Formula; System; Functional; Remark; Result
low-cristobalite SiO2 (101) facet terminated by single silanols at 4.9/nm²; "C atom (in C12H15HfO; bonded to 3 H and C; one of 2 alike) of the adsorbed product of the step O-Hf(MeCp)2(OMe)* + H2O → O-Hf(MeCp)2(OH)* + MeOH (earlier: Hf(MeCp)2Me(OMe) binds at O-H and loses Me as CH4), coverage = 0.61/nm2"; HSE06 ΔSCF on r2SCAN+rVV10 geometries; "not checked against measurements; the product may have lower forms"; core-level C 1s binding-energy shift (relative to C bonded to 3 H and C in gaseous Hf(MeCp)2Me(OMe)) 0.25 eV
clean (0001)-oriented α-Al2O3 surface; "C atom (bonded to 2 H, C and Zn, and to Al of the surface; C-C 1.54 Å, C-Zn 2.18 Å, C-surface Al 2.13 Å) of intact adsorbed ZnEt2, coverage = 0.73/nm2"; r2SCAN ΔSCF on r2SCAN+rVV10 geometries; "not checked against measurements; at best metastable, as a reacted form is lower"; "core-level C 1s binding-energy shift (relative to C bonded to 2 H, C and Zn in gaseous ZnEt2) 0.22 eV; initial-state part of the C 1s shift (relative to C bonded to 2 H, C and Zn in gaseous ZnEt2) 1.12 eV; final-state (screening) part of the C 1s shift (relative to C bonded to 2 H, C and Zn in gaseous ZnEt2) -0.90 eV"
clean Ru(0001); "C atom (in C2H6N; bonded to 3 H and N; one of 2 alike) of the adsorbed product of the step SiMe3* → SiMe2* + Me* (earlier: SiMe3(NMe2) dissociates at its bond to NMe2), coverage = 0.99/nm2"; RPBE ΔSCF on r2SCAN+rVV10 geometries; "not checked against measurements; the product may have lower forms"; core-level C 1s binding-energy shift (relative to C bonded to 3 H and N in gaseous SiMe3(NMe2), after adding the adsorbate-free surface's work function) -1.00 eV
clean Mo(110); "C atom (in C6H5S; bonded to 2 C and S, and to Mo of the surface) of reacted PhSH (split into C6H5S (on Mo) and H (on Mo)), coverage = 0.89/nm2"; r2SCAN ΔSCF on r2SCAN+rVV10 geometries; "not checked against measurements; other products may be lower"; "core-level C 1s binding-energy shift (relative to C bonded to 2 C and S in gaseous PhSH, after adding the adsorbate-free surface's work function) -2.01 eV; initial-state part of the C 1s shift (relative to C bonded to 2 C and S in gaseous PhSH, after adding the adsorbate-free surface's work function) 1.10 eV; final-state (screening) part of the C 1s shift (relative to C bonded to 2 C and S in gaseous PhSH, after adding the adsorbate-free surface's work function) -3.11 eV"